{"compound": "hydrogen-passivated Ge(100)-2×1 surface with a single H on every dimer atom", "system": "surface Ge atom (bonded to 3 Ge, and to O of the adsorbate; 0.1 Å below the adsorbate-free surface's top heavy atom) beside reacted O3 (turned into HO3 (with H from the slab, on Ge)), at a coverage of 0.78/nm²", "method": "PBEsol ΔSCF on r²SCAN+rVV10 geometries", "remark": "a 3p hole stands in for the 3d one; other products may be lower", "Ge 3d5/2 binding energy (referenced to the vacuum level of the adsorbate-free surface, calibrated to one measured line) [eV]": 34.12, "XPS chemical shift of Ge 3d5/2 from the substrate component [eV]": 0.41}